With rev-vdW-DF2, we obtain for Al(CH3)Cl2(ads) → AlCl2(ads) + CH3(ads) on mixed-terminated (Al/Rh) RhAl(110) an Al–C distance in the transition state, breaking bond of 2.54 Å, a ν_imag of the transition state (magnitude, slab frozen) of 68 cm^-1, a q_ads(TS), net Bader charge of 0.16 e and a ZPE correction to Ea,fwd of 0.00 eV.

Calculations on gaseous AlHMe (name: hydrido(methyl)aluminium) with ωB97X-D3(BJ) yield a ZPE of 1.101 eV, a lowest harmonic wavenumber ν̃_min of 119 cm^-1 and a maximum harmonic wavenumber ν̃_max of 3148 cm^-1.